Calculations on the gas-phase dissociation WSCl → WS + Cl with CCSD(T)//ωB97X-D3(BJ) (remark: not checked against measurements; a ground state's spin is unsure) yield a 0 K bond dissociation energy of 4.57 eV.
With CCSD(T)//ωB97X-D3(BJ), we obtain for the gas-phase dissociation SnMe3 → SnMe2 + CH3 (remark: not checked against measurements) a 0 K bond dissociation energy of 1.64 eV.
With r2SCAN-D4//ωB97X-D3(BJ), we obtain for the gas-phase dissociation ZnMe(dmae) → Zn(dmae) + CH3 (dmae: 2-dimethylaminoethoxo) (remark: not checked against measurements) a 0 K bond dissociation energy of 2.96 eV.
Calculations on gas-phase LuCl homolysis to Lu and Cl with ωB97M-V//ωB97X-D3(BJ) (remark: not checked against measurements; includes a large, rough spin-orbit shift; an atom's spin-orbit lowering may be too small) yield a 0 K bond dissociation energy of 5.64 eV.
Calculations on the dissociation of AlHFCl into AlFCl and H in the gas phase with r2SCAN-D4//ωB97X-D3(BJ) (remark: not checked against measurements) yield a 0 K bond dissociation energy of 3.42 eV.
Calculations on the gas-phase dissociation TiFCl3 → TiCl3 + F with PBE0-D3(BJ)//ωB97X-D3(BJ) (remark: not checked against measurements) yield a 0 K bond dissociation energy of 5.32 eV.
Calculations on the gas-phase dissociation CuS → Cu + S with CCSD(T)//ωB97X-D3(BJ) (remark: not checked against measurements) yield a 0 K bond dissociation energy of 2.87 eV.
With PBE0-D3(BJ)//ωB97X-D3(BJ), we obtain for the gas-phase dissociation SiPhF2 → SiF2 + Ph (remark: not checked against measurements) a 0 K bond dissociation energy of 2.31 eV.
With ωB97M-V//ωB97X-D3(BJ), we obtain for the gas-phase dissociation MoO2Cl2(OMe2) → MoO2Cl(OMe2) + Cl (remark: not checked against measurements) a 0 K bond dissociation energy of 3.38 eV.
With B2GP-PLYP-D3(BJ)//ωB97X-D3(BJ), we obtain for the gas-phase dissociation Co(C2Me2)(CO)(NO) → Co(CO)(NO) + MeC≡CMe (C2Me2: 2-butyne) (remark: not checked against measurements) a 0 K bond dissociation energy of 1.60 eV.
With CCSD(T)//ωB97X-D3(BJ), we obtain for the gas-phase dissociation GeH3(vinyl) → GeH3 + C2H3 (remark: not checked against measurements) a 0 K bond dissociation energy of 3.66 eV.
With B2GP-PLYP-D3(BJ)//ωB97X-D3(BJ), we obtain for the gas-phase dissociation C2F5CH2OH → CF3CF2CHOH + H (parent molecule: 2,2,3,3,3-pentafluoro-1-propanol) (remark: not checked against measurements) a 0 K bond dissociation energy of 3.94 eV.
Calculations on the gas-phase dissociation GaHFCl → GaFCl + H with r2SCAN-D4//ωB97X-D3(BJ) (remark: not checked against measurements) yield a 0 K bond dissociation energy of 3.22 eV.
Calculations on the gas-phase dissociation SbMe2(iPr) → SbMe2 + iPr with r2SCAN-D4//ωB97X-D3(BJ) (remark: not checked against measurements) yield a 0 K bond dissociation energy of 1.98 eV.
Calculations on the gas-phase dissociation HBr → Br + H with r2SCAN-D4//ωB97X-D3(BJ) (remark: not checked against measurements) yield a 0 K bond dissociation energy of 3.69 eV.
With B2GP-PLYP-D3(BJ)//ωB97X-D3(BJ), we obtain for the gas-phase dissociation TiCl2Br → TiClBr + Cl (remark: not checked against measurements) a 0 K bond dissociation energy of 4.45 eV.
Calculations on the gas-phase dissociation CH2FCF2 → CH2=CF2 + F (parent molecule: 1,1,2-trifluoroethyl radical) with ωB97M-V//ωB97X-D3(BJ) (remark: not checked against measurements) yield a 0 K bond dissociation energy of 1.96 eV.
Calculations on the gas-phase dissociation SnMe4 → SnMe3 + CH3 with B2GP-PLYP-D3(BJ)//ωB97X-D3(BJ) (remark: not checked against measurements) yield a 0 K bond dissociation energy of 2.93 eV.
Calculations on the gas-phase dissociation RhCp(CO) → RhCp + CO with B2GP-PLYP-D3(BJ)//ωB97X-D3(BJ) (remark: not checked against measurements; a ground state's spin is unsure) yield a 0 K bond dissociation energy of 2.28 eV.
Calculations on bond scission in a free Co(SiH<sub>3</sub>)(CO)<sub>4</sub> molecule to form Co(CO)<sub>4</sub> and SiH<sub>3</sub> with PBE0-D3(BJ)//ωB97X-D3(BJ) (remark: not checked against measurements; the double hybrid and the other functionals disagree) yield a 0 K bond dissociation energy of 2.30 eV.
Calculations on the dissociation of WOI<sub>2</sub> into WOI and I in the gas phase with B2GP-PLYP-D3(BJ)//ωB97X-D3(BJ) (remark: not checked against measurements) yield a 0 K bond dissociation energy of 3.55 eV.
With CCSD(T)//ωB97X-D3(BJ), we obtain for the dissociation of BFBr into BF and Br in the gas phase (remark: not checked against measurements) a 0 K bond dissociation energy of 1.92 eV.
Calculations on the gas-phase dissociation NEt2 → CH3CH2NCH2 + CH3 (parent molecule: diethylaminyl radical) with ωB97M-V//ωB97X-D3(BJ) (remark: not checked against measurements) yield a 0 K bond dissociation energy of 1.04 eV.
With ωB97M-V//ωB97X-D3(BJ), we obtain for the dissociation of ClO<sub>2</sub>F into ClOF and O in the gas phase (remark: not checked against measurements) a 0 K bond dissociation energy of 3.02 eV.
With B2GP-PLYP-D3(BJ)//ωB97X-D3(BJ), we obtain for bond scission in a free LaCl<sub>2</sub>(NCO) molecule to form LaCl<sub>2</sub> and NCO (remark: not checked against measurements) a 0 K bond dissociation energy of 5.30 eV.
Calculations on the gas-phase dissociation As(SiMe3)Cl2 → AsCl2 + SiMe3 with CCSD(T)//ωB97X-D3(BJ) (remark: not checked against measurements) yield a 0 K bond dissociation energy of 2.76 eV.
Calculations on the gas-phase dissociation GaH3(NCMe) → GaH3 + MeCN (NCMe: acetonitrile) with r2SCAN-D4//ωB97X-D3(BJ) (remark: not checked against measurements) yield a 0 K bond dissociation energy of 0.65 eV.
Calculations on the gas-phase dissociation Ge(SiH3)4 → Ge(SiH3)3 + SiH3 with CCSD(T)//ωB97X-D3(BJ) (remark: not checked against measurements) yield a 0 K bond dissociation energy of 3.00 eV.
With B2GP-PLYP-D3(BJ)//ωB97X-D3(BJ), we obtain for the dissociation of GeF<sub>3</sub>Cl into GeF<sub>2</sub>Cl and F in the gas phase (remark: not checked against measurements) a 0 K bond dissociation energy of 5.23 eV.
Calculations on the gas-phase dissociation SiF(NMe2) → Si(NMe2) + F with ωB97M-V//ωB97X-D3(BJ) (remark: not checked against measurements) yield a 0 K bond dissociation energy of 6.41 eV.
With B2GP-PLYP-D3(BJ)//ωB97X-D3(BJ), we obtain for the dissociation of POI<sub>2</sub> into PI<sub>2</sub> and O in the gas phase (remark: not checked against measurements) a 0 K bond dissociation energy of 4.82 eV.
With CCSD(T)//ωB97X-D3(BJ), we obtain for the gas-phase dissociation NiMe2 → NiMe + CH3 (remark: not checked against measurements; a ground state's spin is unsure) a 0 K bond dissociation energy of 1.83 eV.